Computed values

Within DFT-r2SCAN, orthorhombic ScZr₂ (Cmcm, #63) is found to have a width of the energy range where the principal components of Re ε differ in sign of 0.00 eV and a mean interband ε″ (800–2500 nm) of 38.
rhombohedral LiNpSeS (R3m, #160) was studied in DFT-r2SCAN, where its calculated band gap Eg equals 0.4 eV.
TlAgTe2 (P4/nmm) was studied in r²SCAN+rVV10, where its calculated band gap Eg equals 0.0 eV. When TlAgTe2 (phase not stated) is measured, the band gap is 0.6 eV.
Within r²SCAN+rVV10, rhombohedral K₂TlIrBr₆ (R3̄, #148) is found to have a conduction-band effective mass of 0.59 m₀.
Within DFT-HSE06, tetragonal RaWO₄ (I4₁/a, #88) is found to have a calculated band gap Eg of 6.4 eV.
triclinic V₂Ni₅Ir₂ (P1̄, #2) was studied in DFT-r2SCAN, where its reflectance at a wavelength of 450 nm equals 68 %, its reflectance at a wavelength of 550 nm equals 67 %, its reflectance at a wavelength of 633 nm equals 66 % and its reflectance at a wavelength of 650 nm equals 65 %.
Within DFT-r2SCAN, CaYRh2 (P4/mmm) is found to have a width of the energy range where the principal components of Re ε differ in sign of 0.00 eV and a mean interband ε″ (800–2500 nm) of 25.
Within DFT-r2SCAN, tetragonal Nb₁₄AlSn (P4/mmm, #123) is found to have an average atomic basin volume of niobium from Bader analysis of 17.9 Å³, an average atomic basin volume of aluminum from Bader analysis of 16.5 Å³ and an average atomic basin volume of tin from Bader analysis of 22.9 Å³.